Computed values

In-Ga-Zn oxide (amorphous, 1:2:1 metal atomic ratio), Ga atom (neighbours O at 1.82, 1.89, 1.90 and 1.92 Å; nearest metal Zn at 3.03 Å; 4.65 Å from the defect) at an O vacancy (charge +1; the missing O was bonded to 2 Ga and 1 Zn; nearest metals Ga at 1.6 Å, Zn at 2.6 Å, Ga at 2.7 Å, Ga at 2.9 Å and Ga at 3.1 Å) by DFT-r2SCAN (remark: a learned potential made the glass; this form is never the stable one in HSE06) → s-orbital spin population in the atom's PAW sphere 0.005 electrons, p component of the local spin magnetization in the PAW sphere 0.004 electrons, n$_{d}$↑ − n$_{d}$↓ in the atom's PAW sphere 0.002 electrons
atomic hydrogen adsorbed on ruthenium (0001) by rev-vdW-DF2 → total net Bader charge summed over the adsorbate atoms -0.26 e, work function change upon adsorption at one adsorbate per 1.02 nm² 0.00 eV, highest unscaled harmonic adsorbate frequency ω$_{max}$ 1087 cm⁻¹
monoclinic (P21/c) HfO2 with Mo on 12.5% of the cation sites and compensating vacancies on 6.25% of the cation sites, stress-free, one quasi-random Hf26Mo4O64 cell by r2SCAN+rVV10 → ⟨Z*⟩ of Mo 5.88 e, ⟨Z*⟩ of Hf 5.25 e, ⟨Z*⟩ of O -2.50 e
isolated system of one neutral aluminum atom and one neutral chlorine atom, state: lowest found, energy reference: free atoms by scalar-relativistic LDA (remark: not checked against measurements) → two-body interaction energy at 0.9 Å separation 89.02 eV, two-body interaction energy at 1 Å separation 60.71 eV, two-body interaction energy at 1.1 Å separation 40.15 eV, two-body interaction energy at 1.2 Å separation 24.94 eV, two-body interaction energy at 1.3 Å separation 14.10 eV, two-body interaction energy at 1.4 Å separation 6.688 eV